monoclinic intermetallic V5Pd (C2/m, No. 12) | GGA-PBEsol | ΔEf -0.13 eV/atom
tetragonal Mg2HgZn2Se5 (magnesium mercury zinc selenide) (I-4m2, No. 119) | PBEsol+D3 (remark: doubtful: it includes the strain energy of another functional's geometry) | ΔEf -0.74 eV/atom
V4MoPt5 (P4/mmm) | GGA-PBEsol | ΔEf -0.53 eV/atom
orthorhombic SrSn2Te3 (strontium tin telluride) (Immm, No. 71) | BEEF-vdW (remark: doubtful: it includes the strain energy of another functional's geometry) | ΔEf -0.76 eV/atom
monoclinic intermetallic WPd2Au2 (Cm, No. 8) | MACE-MPA-0 (machine-learned potential) | ΔEf 0.11 eV/atom
orthorhombic intermetallic EuIrPt (Imma, No. 74) | GGA-PBEsol | ΔEf -0.77 eV/atom
trigonal CsCaSbBr6 (P312, No. 149) | HSE06 | ΔEf -1.55 eV/atom
monoclinic ScIn2GaAl3N7 (Cm, No. 8) | MS0 (remark: doubtful: it includes the strain energy of another functional's geometry) | ΔEf -0.90 eV/atom
orthorhombic intermetallic CsRbAu2 (Amm2, No. 38) | revTPSS (remark: doubtful: it includes the strain energy of another functional's geometry) | ΔEf -0.08 eV/atom
tetragonal intermetallic TaCo4Ga3 (I4/mmm, No. 139) | r²SCAN | ΔEf -0.28 eV/atom
RbNa2AsCl6 (R-3) | HSE06 | ΔEf -1.45 eV/atom
orthorhombic Zn3SSeTe (Imm2, No. 44) | GGA-PBEsol | ΔEf -0.60 eV/atom